At the PBE0@PBE level, a neutral tellurium vacancy defect (VTe) (site 4 of 4) in ordered CdS0.2Te0.8 (Cm, monoclinic) (30-atom simulation cell) shows a calculated gap between filled and empty levels of 1.700 eV. At the N12 level, Zr2SnSiTe2 (P-4m2, tetragonal) shows a calculated gap between filled and empty levels of 0.000 eV. At the DFT (PBEsol) level, neutral sulfur on the lead site (SPb) (site 1 of 2) in PbSnSSe (Cm, monoclinic) (36-atom simulation cell) shows a calculated gap between filled and empty levels of 0.000 eV. At the PBE0-1/3 level, manganese substituting for chromium (MnCr) in RbMgCrF6 (P312, trigonal) (1 in every 6 substituted) shows a calculated gap between filled and empty levels of 5.616 eV, a net spin moment of the cell of 19 μB and a largest spin moment on one atom of 3.484 μB. At the SCAN0 level, Na substituting for Pd (site 1 of 3) in vysotskite (PdS) (P42/m) (12.5% Na) (remark: doubtful: the moment doesn't fit the electron count, so bands are partly filled on this k-mesh) shows a calculated gap between filled and empty levels of 0.000 eV, a net spin moment of the cell of 0.740 μB and a largest spin moment on one atom of 0.139 μB. At the DD-r2SCANH level, a neutral phosphorus vacancy defect (VP) (next to 1 Al and 3 In) in In2AlP3 (C222, orthorhombic) (24-atom simulation cell) shows a calculated gap between filled and empty levels of 0.000 eV. At the DFT (PBEsol) level, silver substituting for silicon (AgSi) (site 2 of 3) in orthorhombic BaSi2 (Pnma, orthorhombic) (1 in every 16 substituted) shows a calculated gap between filled and empty levels of 0.000 eV. At the r2SCAN meta-GGA level, thallium substituting for mercury (TlHg) (site 1 of 3) in Cd2Hg5Te7 (I-4m2, tetragonal) (1 in every 10 substituted) shows a calculated gap between filled and empty levels of 0.000 eV. According to N12, P substituting for S (3-fold site) in HfSnS2Se2 (C2) (1 in 8) has a calculated gap between filled and empty levels of 0.000 eV. According to r2SCAN meta-GGA, Sb substituting for Si (site 2 of 3) in SnGe12Si3 (P3m1) (1 in 9) has a calculated gap between filled and empty levels of 0.000 eV. According to TASK, copper substituting for cadmium (CuCd) in CdZnGeO4 (Cmcm, orthorhombic) (1 in every 4 substituted) has a calculated gap between filled and empty levels of 1.198 eV. According to HSE06 hybrid DFT, a neutral antimony vacancy defect (VSb) (site 2 of 4) in InGa5Sb6 (R3, rhombohedral) (24-atom simulation cell) has a calculated gap between filled and empty levels of 0.000 eV. According to HSE06 hybrid DFT, chlorine substituting for selenium (ClSe) in Sn3SeTe2 (P-3m1, trigonal) (1 in every 4 substituted) has a calculated gap between filled and empty levels of 0.000 eV. According to DFT (PBEsol), bismuth substituting for lead (BiPb) (next to 3 S and 3 Se) in Pb4S2SeTe (R-3m, rhombohedral) (1 in every 16 substituted) has a calculated gap between filled and empty levels of 0.000 eV. At the HSE06 hybrid DFT level, Cl substituting for F (site 2 of 3) in CrF5 (C2/c) (1 in 30) shows a calculated gap between filled and empty levels of 1.492 eV, a net spin moment of the cell of 6 μB and a largest spin moment on one atom of 1.492 μB. At the SCAN+rVV10 level, a neutral antimony vacancy defect (VSb) (next to 1 Ga and 3 In) in InGa3P2Sb2 (R3m, rhombohedral) (32-atom simulation cell) (remark: doubtful: the moment doesn't fit the electron count, so bands are partly filled on this k-mesh) shows a calculated gap between filled and empty levels of 0.000 eV.